First-principles data

Crystal  Case  Functional  Remark  Si-H separation at the saddle point for the dissociating bond [angstrom]  Absolute value of the transition-state imaginary frequency, frozen slab [cm⁻¹]  net adsorbate charge at the transition state from Bader analysis [e]  ZPE correction to Ea,fwd [eV]
transfer of one hydrogen atom from SiHCl3* to the surface, leaving SiCl3*, on NiSi(111) (Ni/Si-terminated, 8.6 preadsorbed CO/nm²)  slab area 1.16 × 10⁻¹⁴ cm² per cell  rev-vdW-DF2  the surface itself rearranges  1.72  80  -0.47  -0.06